formula, space group, system, method, remark, formation energy E_f [eV]
AlAu₃Pd₄, I4/mmm, "neutral gold-site vacancy (next to 4 Au and 8 Pd), 32-site supercell, all Δμ = 0 relative to the elemental phases", HSE06, doubtful: it includes the strain energy of another functional's geometry, 1.5
Al₉MoNb₂, C2/m, "neutral niobium antisite on the aluminum site (site 3 of 5), 36-site supercell, all Δμ = 0 relative to the elemental phases", SevenNet-l3i5 (machine-learned potential), -, 0.5
Co₃RhSb₁₂, R3̄, "neutral rhodium antisite on the cobalt site, 32-site supercell, all Δμ = 0 relative to the elemental phases", HSE06, doubtful: it includes the strain energy of another functional's geometry, -1.7
ZnHg₃Cd₂Se₆, P3m1, "neutral mercury-site vacancy (site 2 of 3), 36-site supercell, all Δμ = 0 relative to the elemental phases", MACE-MPA-0 (machine-learned potential), -, 1.3
PdRbCsSe₂, Imm2, "neutral interstitial oxygen, 35-site supercell, all Δμ = 0 relative to the elemental phases", AM05, doubtful: it includes the strain energy of another functional's geometry, -0.9
LaSc2Zn, P4/mmm, "neutral La-on-Sc antisite, 32-atom cell, from the pure elements", HSE06, doubtful: it includes the strain energy of another functional's geometry, 0.2
wurtzite InN, P63mc, "neutral N vacancy, 36-atom cell, In-rich", r2SCAN, -, 1.6
MgPb2SnS4, P-1, "neutral Pb vacancy, 32-atom cell, from the pure elements", PBEsol, -, 1.3
Al₄Ga₂P₃As₃, Pm, "neutral aluminum-site vacancy (site 1 of 4), 24-site supercell, all Δμ = 0 relative to the elemental phases", PET-OMat-S+D3(BJ) (machine-learned potential), -, 4.3
SnY₄PTe₂, P2/m, "neutral phosphorus-site vacancy, 32-site supercell, all Δμ = 0 relative to the elemental phases", LDA, doubtful: it includes the strain energy of another functional's geometry, 4.3
In₅Ni, I4/mcm, "neutral indium-site vacancy (10-fold site), 24-atom cell, In-rich growth conditions", HSE06, doubtful: it includes the strain energy of another functional's geometry, 0.4
GaZn₂CuSe₄, R3m, "neutral gallium-site vacancy, 32-site supercell, all Δμ = 0 relative to the elemental phases", PBEsol, -, -0.1
TaTiSr₂O₆, Fm3̄m, "neutral strontium antisite on the titanium site, 40-site supercell, all Δμ = 0 relative to the elemental phases", LDA, doubtful: it includes the strain energy of another functional's geometry, 4.6
Ge₁₁C, C2, "neutral native germanium interstitial, 24-atom cell, Ge-rich growth conditions", SCAN, doubtful: it includes the strain energy of another functional's geometry, 1.3
Fe₂ZrSi, Fm3̄m, "neutral iron antisite on the silicon site, 32-site supercell, all Δμ = 0 relative to the elemental phases", PBEsol, -, 2.7
Cu₄Sr₂GeP₃, P4̄m2, "neutral strontium-site vacancy, 40-site supercell, all Δμ = 0 relative to the elemental phases", PBEsol, -, 3.7
Sc2Pt3CuSi4, P-4m2, "neutral Pt vacancy (12-fold site), 40-atom cell, from the pure elements", OFR2, doubtful: it includes the strain energy of another functional's geometry, 2.5
ZnIr₂Mg₃Si₂, P3m1, "neutral iridium-site vacancy (site 2 of 2), 32-site supercell, all Δμ = 0 relative to the elemental phases", TM, doubtful: it includes the strain energy of another functional's geometry, 3.5
Pt₂YMg₄, P4₂/mnm, "neutral magnesium antisite on the yttrium site, 28-site supercell, all Δμ = 0 relative to the elemental phases", HSE06, doubtful: it includes the strain energy of another functional's geometry, 1.3
Sn₅Ge₈C, Cm, "neutral germanium antisite on the tin site (site 1 of 5), 42-site supercell, all Δμ = 0 relative to the elemental phases", PBEsol, -, 0.8
W₃Ge, Pm3̄n, "neutral interstitial hydrogen, 32-atom cell, W-rich growth conditions", vdW-DF2, doubtful: it includes the strain energy of another functional's geometry, 1.9
ZnRh₂Hf, Fm3̄m, "neutral interstitial hydrogen, 32-site supercell, all Δμ = 0 relative to the elemental phases", r2SCAN, -, 0.6
Ge7Si, P21/m, "neutral Ge vacancy (site 2 of 7), 64-atom cell, Ge-rich", r2SCAN, -, 2.7
Al₃CrHf₃Ge₂, P31m, "neutral aluminum-site vacancy, 27-site supercell, all Δμ = 0 relative to the elemental phases", SCAN+rVV10, doubtful: it includes the strain energy of another functional's geometry, 1.7
V₂Ta₄C₃, P3m1, "neutral tantalum-site vacancy (site 2 of 4), 36-site supercell, all Δμ = 0 relative to the elemental phases", HSE06, doubtful: it includes the strain energy of another functional's geometry, 5.5
Ge₂Bi₂STe₄, R3m, "neutral sulfur antisite on the tellurium site (next to 3 Bi), 36-site supercell, all Δμ = 0 relative to the elemental phases", LDA, doubtful: it includes the strain energy of another functional's geometry, -0.2
LaRhPF, P4/nmm, "neutral La-on-Rh antisite, 32-atom cell, from the pure elements", PBEsol, "doubtful: the cell, or its vacuum, may be too small for this result", 3.3
RuPt2CuAl2, P-4m2, "neutral Cu-on-Pt antisite, 24-atom cell, from the pure elements", LDA, doubtful: it includes the strain energy of another functional's geometry, 1.5
NbTi₅CN₅, P3m1, "neutral nitrogen antisite on the carbon site, 48-site supercell, all Δμ = 0 relative to the elemental phases", r2SCAN+D3(BJ), "doubtful: the cells may differ in a second way, such as a distortion that only some of them made, so their differences needn't come from the stated change", -1.9
NiPt₂HfSi₄, Pm, "neutral hafnium-site vacancy, 32-site supercell, all Δμ = 0 relative to the elemental phases", PBEsol, -, 2.4
Cd₇S₂Te₅, R3m, "neutral cadmium-site vacancy (site 3 of 7), 42-site supercell, all Δμ = 0 relative to the elemental phases", PBEsol, -, 2.2
ZnLa₂Mg, Fm3̄m, "neutral magnesium-site vacancy, 32-site supercell, all Δμ = 0 relative to the elemental phases", HSE06, doubtful: it includes the strain energy of another functional's geometry, 0.7